{"formula": "amorphous InGaZnO4 with a low mass density of 4.75 g cm⁻³", "case": "Ga atom (with a share of the trapped electrons; neighbours O at 1.86, 1.87 and 2.00 Å; nearest metal In at 2.77 Å; 1.63 Å from the defect) at an O vacancy (charge 0; the missing O was bonded to 1 In and 1 Ga; nearest metals In at 1.6 Å, Ga at 1.6 Å, In at 3.2 Å, Zn at 3.6 Å and Ga at 3.8 Å)", "xc": "DFT-r2SCAN", "remark": "a learned potential made the glass", "number of s electrons gained within the atom's sphere on introducing the defect": 0.07}